Calculated properties

ScMgPdGa (F-43m, no. 216), Mg 2p3/2 core-level photoemission | HSE | binding energy relative to the Fermi level 49.17 eV
Cu2SnTe3 (Imm2), Cu 2p core level, reference: copper, in space group 225 | r²SCAN | binding energy relative to the Fermi level 932.95 eV | binding energy shift ΔE_B 0.25 eV | ΔBE (initial-state contribution) -0.46 eV | screening contribution to ΔE_B 0.71 eV
Ta2CN (P4/mmm, no. 123), C 1s core-level photoemission | HSE | binding energy relative to the Fermi level 282.97 eV
B2 RuAl, Ru 3d5/2 core-level photoemission | HSE | binding energy relative to the Fermi level 276.87 eV
CaNi2Si2 (I4/mmm, no. 139), Ni 2p core-level photoemission, reference: NiAl, in space group 221 | r²SCAN | binding energy relative to the Fermi level 852.76 eV | binding energy shift ΔE_B -0.04 eV | ΔBE (initial-state contribution) 0.11 eV | screening contribution to ΔE_B -0.15 eV
o-MoRuP, Mo 3d core-level photoemission, reference: molybdenum, in space group 229 | r²SCAN | binding energy relative to the Fermi level 227.63 eV | binding energy shift ΔE_B -0.27 eV | ΔBE (initial-state contribution) 0.08 eV | screening contribution to ΔE_B -0.34 eV
A15 Nb3Al (Pm-3n, no. 223), Nb 3d core-level photoemission, reference: niobium, in space group 229 | r²SCAN | binding energy relative to the Fermi level 202.46 eV | binding energy shift ΔE_B 0.16 eV | ΔBE (initial-state contribution) 0.22 eV | screening contribution to ΔE_B -0.06 eV
YB12 (Fm-3m, no. 225), Y 3d5/2 core-level photoemission | HSE | binding energy relative to the Fermi level 154.63 eV
CoPtO2 (R-3m, no. 166), O 1s core-level photoemission, reference: IrO2, in space group 136 | r²SCAN | binding energy relative to the Fermi level 530.96 eV | binding energy shift ΔE_B 0.96 eV | ΔBE (initial-state contribution) 0.53 eV | screening contribution to ΔE_B 0.43 eV
ordered In0.625Ga0.375 (Cmmm, no. 65), In 3d core-level photoemission, reference: indium, in space group 139 | r²SCAN | binding energy relative to the Fermi level 443.89 eV | binding energy shift ΔE_B -0.01 eV | ΔBE (initial-state contribution) 0.00 eV | screening contribution to ΔE_B -0.01 eV
α2-Ti3Al, Ti 2p core-level photoemission, reference: titanium, in space group 194 | r²SCAN | binding energy relative to the Fermi level 453.47 eV | binding energy shift ΔE_B -0.33 eV | ΔBE (initial-state contribution) -0.34 eV | screening contribution to ΔE_B 0.01 eV
rock-salt NbC, C 1s core-level photoemission | HSE | binding energy relative to the Fermi level 282.60 eV
fcc Fe (Fm-3m, no. 225), Fe 2p core-level photoemission, reference: LaFePO, in space group 129 | r²SCAN | binding energy relative to the Fermi level 707.26 eV | binding energy shift ΔE_B 0.46 eV | ΔBE (initial-state contribution) 0.37 eV | screening contribution to ΔE_B 0.09 eV
rutile MoO2 (P4_2/mnm, no. 136), O 1s core-level photoemission, reference: IrO2, in space group 136 | r²SCAN | binding energy relative to the Fermi level 529.86 eV | binding energy shift ΔE_B -0.14 eV | ΔBE (initial-state contribution) -0.49 eV | screening contribution to ΔE_B 0.35 eV
Y5Pt2In4 (Pbam, no. 55), Y 3d core-level photoemission, reference: yttrium, in space group 194 | r²SCAN | binding energy relative to the Fermi level 156.13 eV | binding energy shift ΔE_B 0.33 eV | ΔBE (initial-state contribution) 0.15 eV | screening contribution to ΔE_B 0.18 eV
CoGa3 (P42/mnm), Ga 2p core level, reference: gallium, in space group 64 | r²SCAN | binding energy relative to the Fermi level 1116.70 eV | binding energy shift ΔE_B 0.30 eV | ΔBE (initial-state contribution) 0.18 eV | screening contribution to ΔE_B 0.13 eV
Cu2GeS3 (Imm2), Cu 2p core level, reference: copper, in space group 225 | r²SCAN | binding energy relative to the Fermi level 932.74 eV | binding energy shift ΔE_B 0.04 eV | ΔBE (initial-state contribution) -0.77 eV | screening contribution to ΔE_B 0.81 eV
γ-TiCu (P4/nmm, no. 129), Cu 2p core-level photoemission, reference: copper, in space group 225 | r²SCAN | binding energy relative to the Fermi level 933.26 eV | binding energy shift ΔE_B 0.56 eV | ΔBE (initial-state contribution) 0.74 eV | screening contribution to ΔE_B -0.18 eV
Ti3AlC2 (P6_3/mmc, no. 194), Al 2p core-level photoemission, reference: aluminium, in space group 225 | r²SCAN | binding energy relative to the Fermi level 71.81 eV | binding energy shift ΔE_B -0.89 eV | ΔBE (initial-state contribution) -1.00 eV | screening contribution to ΔE_B 0.11 eV
Y2Mo3Si4 (P2_1/c, no. 14), Si 2p core-level photoemission, reference: silicon, in space group 227 | r²SCAN | binding energy relative to the Fermi level 98.66 eV | binding energy shift ΔE_B -0.13 eV | ΔBE (initial-state contribution) 0.13 eV | screening contribution to ΔE_B -0.26 eV
Y4C7 (P2_1/c, no. 14), C 1s core-level photoemission, reference: graphite, in space group 194 | r²SCAN | binding energy relative to the Fermi level 282.47 eV | binding energy shift ΔE_B -1.93 eV | ΔBE (initial-state contribution) -1.12 eV | screening contribution to ΔE_B -0.81 eV
La2GaAs (Cmcm, no. 63), As 3d core-level photoemission, reference: arsenic, in space group 166 | r²SCAN | binding energy relative to the Fermi level 39.78 eV | binding energy shift ΔE_B -1.92 eV | ΔBE (initial-state contribution) -1.97 eV | screening contribution to ΔE_B 0.06 eV
Ta4AlC2 (Cmcm, no. 63), C 1s core-level photoemission, reference: graphite, in space group 194 | r²SCAN | binding energy relative to the Fermi level 282.93 eV | binding energy shift ΔE_B -1.47 eV | ΔBE (initial-state contribution) -0.32 eV | screening contribution to ΔE_B -1.15 eV
W, W 4f7/2 core-level photoemission | HSE | binding energy relative to the Fermi level 31.32 eV